First-principles data

formula & space group & theory & theoretical band gap [eV] \\
\hline
Sc8CTe4S3 & R-3m & HSE06 & 0.00 \\